{"compound": "clean RuAl(110)", "system": "F atom (bonded to Ta, and to Al of the surface) of intact adsorbed TaF5, areal coverage of 1.00 per square nanometer", "method": "r2SCAN ΔSCF on r2SCAN+rVV10 geometries", "remark": "its lab check passed, but had no case like this", "F 1s binding energy (referenced to the Fermi level, calibrated to one measured line) [eV]": 684.72}
{"compound": "TiN", "space_group": "Fm-3m", "system": "Al on Ti's site at the coherent twin boundary through the cations on (111)", "method": "PBEsol on r2SCAN geometries", "remark": "not checked against measurements", "E_seg at the site nearest the fault plane, negative for binding [eV]": 1.073, "minimum segregation energy among sites near the fault, negative if attractive [eV]": -0.110}
{"compound": "F at the Σ3 (112)[1-10] symmetric tilt grain boundary in fcc Rh", "system": "substituting on the most compressed Rh site, one solute atom per 0.71 nm²", "method": "r2SCAN", "remark": "this method missed its lab check", "segregation energy relative to a substitutional site in bulk Rh (negative = favorable segregation) [eV]": -0.06}
{"compound": "H2_i molecule in a-In-Ga-Zn-O at an In:Ga:Zn atomic ratio of 1:3:2", "system": "averaged over sites bordering voids", "method": "HISS + transition-state theory with r2SCAN prefactors", "remark": "a learned potential made the glass; not checked against measurements", "log10 hop frequency per second over the lowest barrier taking H2 to one H bonded to a metal plus a hydroxyl, charge 0, 100 °C": 0.5, "log10 hop frequency per second over the lowest barrier taking H2 to one H bonded to a metal plus a hydroxyl, charge 0, 250 °C": 3.8, "log10 hop frequency per second over the lowest barrier taking H2 to one H bonded to a metal plus a hydroxyl, charge 0, 400 °C": 5.6}
{"compound": "amorphous SiO2 with 4.1 OH per nm²", "system": "reaction O-H* + Ru(EtCp)2 → O-Ru(EtCp)* + EtCpH (Ru(EtCp)2 = bis(ethylcyclopentadienyl)ruthenium) at a full inhibitor layer of 1,3-diisopropylimidazol-2-ylidene (bound by IiPr + H* → C9H17N2*; 0.7 per nm²), 1.45 nm² cell, gas at 10 Pa", "method": "transition-state theory on r2SCAN+rVV10", "remark": "not checked against measurements; one patch of a glass that a learned potential made; the product can fall back, so it assumes a further step that takes 1 s; the slab has a lower form; with estimated vibrations", "log10 of the net rate per site in s⁻¹ at 150 °C, for this reaction in the absence of competing ones": -16.4, "log10 of the net rate per site in s⁻¹ at 250 °C, for this reaction in the absence of competing ones": -16.0, "log10 of the net rate per site in s⁻¹ at 350 °C, for this reaction in the absence of competing ones": -14.6}
{"compound": "amorphous multicomponent oxide with In, Ga and Zn cations in a mole ratio of 1:3:6", "system": "O atom (bonded to 1 Ga and 2 Zn; 2.55 Å from the defect) at an O vacancy holding one H (charge -1; as H on metal; the missing O was bonded to 2 Ga and 1 Zn; nearest metals Ga at 1.8 Å, Zn at 2.0 Å, Ga at 2.4 Å, Zn at 2.5 Å and Zn at 3.1 Å)", "method": "r2SCAN", "remark": "such values missed their lab check; a learned potential made the glass; it may ionize in a larger cell; metals trap two of the electrons, and in HSE06 such forms are almost never as stable as charge +1", "¹⁷O NMR quadrupolar coupling parameter C_Q [MHz]": 5.03, "EFG asymmetry parameter η": 0.45}
{"compound": "Bi3SbTe6", "space_group": "R-3m, #166", "system": "interstitial Al atom, alloy with ordered site occupancies", "method": "r2SCAN+rVV10 with HSE06 band edges", "remark": "a lower state may be missing; a further charge may be stable; this method missed its lab check", "upper limit of the stable charge-state range [e]": 3, "minimum stable charge q_min [e]": 1}
{"compound": "gas-phase dissociative ionization e⁻ + Ru(allyl)2 → Ru(allyl) + allyl⁺ + 2 e⁻", "method": "B2GP-PLYP-D3(BJ)//ωB97X-D3(BJ)", "remark": "not checked against measurements; a ground state's spin is unsure", "minimum energy thermochemically required for the reaction at 0 K [eV]": 11.31}
{"compound": "aluminum nitride (AlN)", "system": "vacancy–H complex (Vac_N–H_i), charge +2, atom: Al with 3 N at 1.83 to 1.84 Å, 2.0 Å from the defect", "method": "r2SCAN", "remark": "the H fills the vacancy", "ground-state q_Bader(Al) [e]": 2.36, "Δq_Bader(Al) relative to the pristine bulk [e]": -0.04}
{"compound": "cubic Y2O3", "space_group": "Ia-3", "system": "N on O's site, charge +3, spin 1, about C1 symmetry, nucleus: Y with 5 O at 2.12 to 2.28 Å and 1 N at 2.68 Å, 2.68 Å from the atom with the most spin", "method": "PBEsol on HSE06 geometries", "remark": "this charge is never the stable one", "integrated spin magnetization in the atom's Voronoi volume [electrons]": 0.013}
{"compound": "Si(110) surface with its remaining dangling bonds terminated by H", "system": "reaction Cl* + H* → HCl(g) (recombinative desorption) at two bonded surface atoms (Ge-Cl and Ge-H), lateral cell area of 1.25 nm²", "method": "transition-state theory on HSE06-D3(BJ)//r2SCAN+rVV10 with a ωB97M-V cluster correction", "remark": "r2SCAN+rVV10 missed its lab check on barriers; the products lie above the transition state", "log10(k/s⁻¹) at 400 °C": -3.0, "log10(k/s⁻¹) at 600 °C": 0.7, "log10(k/s⁻¹) at 800 °C": 3.1, "log10(k/s⁻¹) at 1000 °C": 4.7}
{"compound": "HBr adsorbed on hydroxylated monoclinic HfO2(-111), with 2.3 terminal OH, 2.3 bridging OH and 2.3 H2O per nm²", "system": "coverage 0.76 per nm², intact", "method": "r2SCAN+rVV10", "remark": "at best metastable, as a reacted form is lower in r2SCAN+rVV10", "slab deformation energy [eV]": 0.05, "ΔE_def of the adsorbate [eV]": 0.00, "adsorbate-surface interaction energy relative to the deformed fragments [eV]": -0.49, "nonlocal correlation contribution to the adsorption energy (dispersion) [eV]": -0.19, "ΔZPE_ads [eV]": 0.04, "maximum harmonic frequency of the adsorbate [cm-1]": 2578}
{"compound": "CH3CHCHC on the (111) surface of nickel", "method": "optB88-vdW//rev-vdW-DF2", "remark": "the same calculation in rev-vdW-DF2 missed its lab check", "formation energy referenced to gas-phase CH4 and H2 [eV]": 3.59}
{"compound": "a-InGaZnO4 (cooling rate 270 K/ps)", "system": "Ga atom (bonded to 4 O; 3.81 Å from the defect) at interstitial H (charge -1; as H on metal; nearest metals Zn at 1.7 Å, In at 1.9 Å, Ga at 2.9 Å, In at 3.1 Å and Ga at 3.5 Å)", "method": "r2SCAN", "remark": "such values missed their lab check; a learned potential made the glass; usually not the lowest form at this charge; includes a lasting rearrangement of the glass", "quadrupole interaction constant C_Q of the ⁷¹Ga nucleus [MHz]": -17.8, "EFG asymmetry parameter η": 0.48}
{"compound": "amorphous Al2O3 with 7.2 OH per nm²", "system": "reaction [C5H7O2]* + Mo(MeCp)(CO)2(NO) → [C5H7O2]Mo(MeCp)(CO)(NO)* + CO (Mo(MeCp)(CO)2(NO) = dicarbonyl(methylcyclopentadienyl)(nitrosyl)molybdenum) at a full inhibitor layer of acetylacetone (enol) (bound by Hacac + OH* → C5H7O2* + H2O; 3.6 per nm²), less one molecule per cell,, 1.11 nm² cell, gas at 10 Pa", "method": "transition-state theory on HSE06-D3(BJ)//r2SCAN+rVV10", "remark": "not checked against measurements; an unconfirmed saddle; one patch of a glass that a learned potential made; the slab has a lower form; with estimated vibrations", "log10 of the net rate per site in s⁻¹ at 150 °C, for this reaction in the absence of competing ones": -26.7, "log10 of the net rate per site in s⁻¹ at 250 °C, for this reaction in the absence of competing ones": -22.1, "log10 of the net rate per site in s⁻¹ at 350 °C, for this reaction in the absence of competing ones": -19.0}
{"compound": "SiH2I2 + CH3OH → SiHI2OCH3 + H2 (gas-phase protonolysis)", "method": "ωB97M-V//ωB97X-D3(BJ)", "Eckart tunneling correction factor for the highest transition state at 100 °C": 4.3, "Eckart tunneling correction factor for the highest transition state at 200 °C": 2.2, "Eckart tunneling correction factor for the highest transition state at 300 °C": 1.7, "Eckart tunneling correction factor for the highest transition state at 400 °C": 1.5}